First-principles data

- Ti8Ru5Ir [No. 1]: PET-OMat-S (machine-learned potential) isotropic shear modulus μ (Hill approximation) 85.76 GPa, E_VRH 223.6 GPa, maximum phonon frequency at Γ (simulation cell) 310.2 cm^-1, enthalpy of mixing ΔH_mix from the R-3 end members Ti4Ir3 and Ti4Ru3 -17.15 meV atom⁻¹, Voigt-Reuss-Hill Poisson ratio ν_VRH 0.304, polycrystalline P-wave velocity 5.949 km/s
- Sn3Ge3Se2S2Te2 [Cm]: PET-OMat-S (machine-learned potential) isotropic shear modulus μ (Hill approximation) 14.71 GPa, E_VRH 37.75 GPa, maximum phonon frequency at Γ (simulation cell) 208.8 cm^-1, enthalpy of mixing ΔH_mix from the Cm end members Sn3Ge3Se4Te2 and Sn3Ge3S4Te2 0.359 meV atom⁻¹, Voigt-Reuss-Hill Poisson ratio ν_VRH 0.283, polycrystalline P-wave velocity 2.999 km/s